* Au1 In1 O4 Ra2 [P4/mmm], Pb atom occupying an Au lattice site, 1 out of 4: RS-DDH total magnetization of the cell 1 μB, largest single-site spin moment (m_max) 0.210 μB
* MgCe2Cu2 [P4/mbm], Ag substituting for Mg, 1 in 6: DFT-PBEsol unit cell dimension a 7.643 Å, unit-cell edge length c 3.637 Å, avg. dopant–NN distance (14 neighbors) 3.305 Å, relative change in mean atomic volume -0.610 %
* caesium hexachloroplumbate(IV) [P-3m1], (10-10) facet, film thickness 12.6 Å: DFT-PBEsol CBM depth below vacuum 4.9 eV
* Ba3 Bi1 O9 Sc2 [P-3m1], neutral Ba vacancy (site 2 of 2), cell size N_atoms = 30: vdW-DF3-opt1 near-Fermi-level density of states (DOS, window half-width ≈ 0.4 eV) 0.797 states/eV per atom
* Au2 Ga2 Sb1 [P6_3/mmc], neutral Sb vacancy, cell size N_atoms = 30: HISS near-Fermi-level density of states (DOS, window half-width ≈ 0.4 eV) 0.298 states/eV per atom
* As3 Bi1 S6 [P2_1/m], two-dimensional crystal, layer count 1: N12 (remark: doubtful: it includes the strain energy of another functional's geometry) formation enthalpy -0.1 eV per atom
* Ge1 I6 Mn2 [P-31m], two-dimensional crystal, layer count 1: SCAN+rVV10 (remark: not the ground state) magnetization M 1.1 μ_B/atom
* AlSnS2 [R-3m], (11-20) surface, 3.5 Å film: DFT (r2SCAN) vacuum work function 5.0 eV
* Ga1 Ni1 Ru1 V1(100) surface [I-4m2], film thickness 3.8 Å: DFT-PBEsol vacuum work function 4.7 eV
* Ga3B15P16O2 [Cm], close pair: hybrid DFT (HSE06) near-Fermi-level density of states (DOS, window half-width ≈ 0.4 eV) 0.027 states/eV per atom
* Pt1 S6 Sn1 Ta1 [Cm], two-dimensional crystal, layer count 1: DFT (r2SCAN) near-Fermi-level density of states (DOS, window half-width ≈ 0.2 eV) 0.390 states/eV per atom
* Al2 P1 Sb1(110) surface [I-42d], film thickness 10.3 Å: DFT-PBEsol CBM depth below vacuum 4.6 eV